Within r²SCAN, the 99Ru Mössbauer effect in MnFeRuGa (space group Cm, monoclinic) is found to have a mean isomer shift against Ru metal of -0.27 mm/s.
Within r²SCAN, the 99Ru Mössbauer spectrum of Nb2Ru3Si2 (space group R3m) is found to have a mean isomer shift against Ru metal of -0.23 mm/s.
Within r²SCAN, the 99Ru Mössbauer effect in Y2Ru5Ga9 (space group I4/mmm, tetragonal) is found to have a mean isomer shift against Ru metal of -0.56 mm/s.
Within r²SCAN, the 99Ru Mössbauer spectrum of LaYRu2Sn2 (space group Cm) is found to have a mean isomer shift against Ru metal of -0.37 mm/s.
The 99Ru Mössbauer effect in Nb2Ru5CuB2 (space group P4/mbm, tetragonal) was studied in r²SCAN, where its mean isomer shift against Ru metal equals -0.15 mm/s.
Within r²SCAN, the 99Ru Mössbauer spectrum of WRu3 (space group Pmmn) is found to have a mean isomer shift against Ru metal of 0.04 mm/s.
The 99Ru Mössbauer spectrum of V2Ru3Ga (space group P4/mmm) was studied in r²SCAN, where its mean isomer shift against Ru metal equals -0.13 mm/s.
Within r²SCAN, the 99Ru Mössbauer effect in Nb2FeRuAs2 (space group Pm, monoclinic) is found to have a mean isomer shift against Ru metal of -0.21 mm/s.
The 99Ru Mössbauer spectrum of Sc4Ru3Al (space group P4/mmm) was studied in r²SCAN, where its mean isomer shift against Ru metal equals -0.08 mm/s.
The 99Ru Mössbauer spectrum of Zr5MoRu4 (space group P4/mmm) was studied in r²SCAN, where its mean isomer shift against Ru metal equals -0.05 mm/s.
The 99Ru Mössbauer effect in ScTa3Ru4 (space group Pmmm, orthorhombic) was studied in r²SCAN, where its mean isomer shift against Ru metal equals -0.05 mm/s.
The 99Ru Mössbauer effect in Zr4NiRu3 (space group Pmmm, orthorhombic) was studied in r²SCAN, where its mean isomer shift against Ru metal equals 0.01 mm/s.
Within r²SCAN, the 99Ru Mössbauer effect in Ru5PtAl6 (space group Immm, orthorhombic) is found to have a mean isomer shift against Ru metal of -0.43 mm/s.
The 99Ru Mössbauer spectrum of TaNb2Ru5 (space group Pbam) was studied in r²SCAN, where its mean isomer shift against Ru metal equals -0.06 mm/s.
Within r²SCAN, the 99Ru Mössbauer effect in HfZr2Ru5B2 (space group P4/mbm, tetragonal) is found to have a mean isomer shift against Ru metal of -0.17 mm/s.
The 99Ru Mössbauer spectrum of K4MnRu4(CO3)8·8H2O (space group P-1) was studied in r²SCAN+rVV10, where its mean isomer shift against Ru metal equals -0.41 mm/s.
The 99Ru Mössbauer effect in La4FeRu3As4O4 (space group P-42m, tetragonal) was studied in r²SCAN, where its mean isomer shift against Ru metal equals -0.48 mm/s.
Within r²SCAN, the 99Ru Mössbauer effect in Mg4Ru5P2 (space group Pbam, orthorhombic) is found to have a mean isomer shift against Ru metal of -0.50 mm/s.
Within r²SCAN, the 99Ru Mössbauer spectrum of Ta5Ru4Rh (space group P4/mmm) is found to have a mean isomer shift against Ru metal of 0.03 mm/s.
Within r²SCAN+rVV10, the 99Ru Mössbauer effect in ordered RuTe0.5Se1.5 (space group Pm, monoclinic) is found to have a mean isomer shift against Ru metal of -0.46 mm/s.
Within r²SCAN, the 99Ru Mössbauer effect in Y4Ru3Au (space group P4/mmm, tetragonal) is found to have a mean isomer shift against Ru metal of -0.18 mm/s.
Within r²SCAN, the 99Ru Mössbauer effect in W2Ru5Ir (space group I4/mmm, tetragonal) is found to have a mean isomer shift against Ru metal of 0.00 mm/s.
Within r²SCAN, the 99Ru Mössbauer effect in Sc6Co2Ru (space group Immm, orthorhombic) is found to have a mean isomer shift against Ru metal of 0.07 mm/s.
Within r²SCAN, the 99Ru Mössbauer effect in Y3Ru4Al12 (space group P63/mmc, hexagonal) is found to have a mean isomer shift against Ru metal of -0.25 mm/s.
Within r²SCAN, the 99Ru Mössbauer effect in Sc4MnRu3 (space group I4/mmm, tetragonal) is found to have a mean isomer shift against Ru metal of -0.10 mm/s.
Within r²SCAN, the 99Ru Mössbauer spectrum of Sc5MoRu6 (space group Immm) is found to have a mean isomer shift against Ru metal of -0.08 mm/s.
Within r²SCAN, the 99Ru Mössbauer spectrum of Nb2VRu5 (space group Pbam) is found to have a mean isomer shift against Ru metal of -0.02 mm/s.
The 99Ru Mössbauer spectrum of MgRu2O8 (space group P1) was studied in r²SCAN+rVV10, where its mean isomer shift against Ru metal equals 0.74 mm/s.
The 99Ru Mössbauer effect in Y2NbRu5B2 (space group P4/mbm, tetragonal) was studied in r²SCAN, where its mean isomer shift against Ru metal equals -0.17 mm/s.
Within r²SCAN, the 99Ru Mössbauer spectrum of Mn5Ru6Si (space group Immm) is found to have a mean isomer shift against Ru metal of -0.18 mm/s.
Within r²SCAN, the 99Ru Mössbauer effect in Ti5CrRu4 (space group P4/mmm, tetragonal) is found to have a mean isomer shift against Ru metal of 0.04 mm/s.
The 99Ru Mössbauer spectrum of Zr2Ru5ZnB2 (space group P4/mbm) was studied in r²SCAN, where its mean isomer shift against Ru metal equals -0.23 mm/s.